First-principles data

| Crystal | Symmetry | Functional | Formation energy [eV/atom] |
|---|---|---|---|
| Bi₂Li₃Mn | No. 122 | r2SCAN+rVV10 | -0.36 |
| Br₄Na₂Pb | No. 227 | r2SCAN+rVV10 | -1.39 |
| Al₂S₂Se₂Zn | No. 5 | hybrid DFT (HSE06) | -1.07 |
| Li₂NaP₃Zn₃ | No. 160 | DFT (r2SCAN) | -0.56 |